Compound & Space group & Method & Result \\
\hline
K6Na6WO6 & R-3 & r²SCAN & ΔR between polarizations at 633 nm 7 points; mean interband contribution to Im ε between 800 and 2500 nm 8.6; average 700–1350 nm optical absorption per particle volume for a small spherical nanoparticle in water 28.2 μm² per μm³; average 400–700 nm optical absorption per particle volume for a small spherical nanoparticle in water 30.8 μm² per μm³ \\
MgCu$_2$Ge & Cmcm & r²SCAN & D$_{calc}$ 6.10 g/cc; cohesive energy 3.47 eV/atom; electronic DOS g(E$_F$) 0.275 per eV per atom \\